With DFT-r2SCAN, we obtain for tetragonal Y3Pt2Zn (#123) a real part of the dielectric function at 633 nm of -4.9 and a dielectric loss factor ε″ at 633 nm wavelength of 11.
With DFT-r2SCAN, we obtain for tetragonal Ba4Pd2O (#139) a density of states at the Fermi energy of 0.64 per eV per atom.